Simulation summary

SrGeP₂O₈ [No. 15], neutral P vacancy (VP), 48-atom cell by DD-PBE0 (remark: doubtful) => calculated largest spacing between adjacent energy levels near the Fermi level 4.701 eV
Cu₂GeSeS₂ [No. 9] by hybrid DFT (HSE06) => volume per atom 19.6 Å^3/atom
MnMoP₂ [No. 194], neutral Mn antisite on the P site (MnP), 32-atom cell, from the pure elements by DFT (r2SCAN) (remark: doubtful: this method may have relaxed the cell to another structure than the given one) => E_form 2.90 eV
anti-Th3P4-type Gd₄Sb₃ by DFT (LDA) => near-Fermi-level density of states (DOS, window half-width ≈ 0.4 eV) 2.986 states/eV per atom, spin polarisation near the Fermi level -73.02 %, maximum spin magnetic moment on a single atom 7.003 μ_B
Ca₂Rh₄AlSi₃ [No. 115] by DFT-PBEsol => near-Fermi-level density of states (DOS, window half-width ≈ 0.4 eV) 0.428 states/eV per atom
Ga3AlSe3S [P3m1], Cl substituting for Se (site 6 of 6), 1 in 18 by r2SCAN+rVV10 (remark: doubtful) => total spin moment per cell 0.125 μ_B, maximum spin magnetic moment on a single atom 0.011 μ_B
MgAgCu2 [I4/mmm] by PET-MAD-S 1.6 (machine-learned potential) (remark: without LO-TO splitting) => highest phonon wavenumber at q = 0 (without LO–TO splitting) 279 cm⁻¹
chalcopyrite CuAlS2 [I-42d], Sn substituting for Cu, 1 in 10 by SevenNet-l3i5+D3(BJ) (machine-learned potential) => substitutional energy 1.71 eV
CaPtGa₂ [No. 63] by BEEF-vdW => near-Fermi-level density of states (DOS, window half-width ≈ 0.2 eV) 0.429 states/eV per atom
WV₂IrO₈ [No. 44] by DFT-PBEsol (remark: without LO-TO splitting) => highest phonon wavenumber at q = 0 (without LO–TO splitting) 756 cm⁻¹
USbBi [No. 129] by DFT (r2SCAN) => near-Fermi-level density of states (DOS, window half-width ≈ 0.4 eV) 0.971 states/eV per atom, maximum spin magnetic moment on a single atom 2.251 μ_B
(101̄0)-oriented Ca₂Cu₃Zn surface [No. 194], 13.8 Å film by DFT-PBEsol => vacuum work function 2.64 eV